DFT results

According to r²SCAN, tetragonal Th2Sc (I4/mmm) has a ΔHf of 0.1 eV atom⁻¹.

At the r²SCAN level, orthorhombic Mn2ZnAl3 (Pmma) shows a ΔHf of -0.2 eV atom⁻¹.